Task: estimate the DD-r2SCAN result for the Ru_Hf defect in monoclinic HfO₂ (No. 14) (net spin 2 μB at charge 0 and 1 μB at charge -1) (remark: such values missed their lab check).
Answer: relaxation energy (charge 0, from the geometry of charge -1) 0.87 eV, Huang Rhys factor (charge 0, from the geometry of charge -1) 16, effective phonon energy (charge 0, along the 0/-1 configuration coordinate) 48 meV, relaxation energy (charge -1, from the geometry of charge 0) 0.89 eV, Huang Rhys factor (charge -1, from the geometry of charge 0) 16 and effective phonon energy (charge -1, along the 0/-1 configuration coordinate) 47 meV

Q: What does DD-r2SCAN give for the Hᵢ defect in diamond cubic Si (net spin 1 μB at charge 0 and 0 μB at charge -1, in a metastable form at charge 0) (remark: one charge is never the lowest (negative U); such values missed their lab check)?
A: The relaxation energy (charge 0, from the geometry of charge -1) is 0.14 eV, the Huang Rhys factor (charge 0, from the geometry of charge -1) is 5.5, the effective phonon energy (charge 0, along the 0/-1 configuration coordinate) is 26 meV, the relaxation energy (charge -1, from the geometry of charge 0) is 0.15 eV, the Huang Rhys factor (charge -1, from the geometry of charge 0) is 6.0 and the effective phonon energy (charge -1, along the 0/-1 configuration coordinate) is 26 meV.

Q: What does HSE06 give for the F_N-V_Ga associate in alpha-GaN (net spin 1 μB at charge +2 and 2 μB at charge +1) (remark: the spin is unsure; may be a broken-symmetry spin state; such values missed their lab check)?
A: The relaxation energy (charge +2, from the geometry of charge +1) is 0.61 eV, the Huang Rhys factor (charge +2, from the geometry of charge +1) is 16, the effective phonon energy (charge +2, along the +2/+1 configuration coordinate) is 33 meV, the relaxation energy (charge +1, from the geometry of charge +2) is 0.47 eV, the Huang Rhys factor (charge +1, from the geometry of charge +2) is 12 and the effective phonon energy (charge +1, along the +2/+1 configuration coordinate) is 31 meV.

Q: What does HSE06 give for the Sc_Si defect in α-quartz SiO₂ (net spin 1 μB at charge 0 and 0 μB at charge -1) (remark: such values missed their lab check)?
A: The relaxation energy (charge 0, from the geometry of charge -1) is 0.85 eV, the Huang Rhys factor (charge 0, from the geometry of charge -1) is 20, the effective phonon energy (charge 0, along the 0/-1 configuration coordinate) is 30 meV, the relaxation energy (charge -1, from the geometry of charge 0) is 1.47 eV, the Huang Rhys factor (charge -1, from the geometry of charge 0) is 31 and the effective phonon energy (charge -1, along the 0/-1 configuration coordinate) is 40 meV.